{"compound": "K4NiO4", "space_group": "I-42m", "method": "r2SCAN", "remark": "the magnetic order is undecided", "largest atomic moment [μB]": 1.97, "magnetisation [T]": 0.00, "lead of parallel spins over the best other order [meV per magnetic atom]": 0.0}
{"compound": "CsK2As7", "space_group": "R3", "method": "r2SCAN", "electronic permittivity by r2SCAN": 4.48}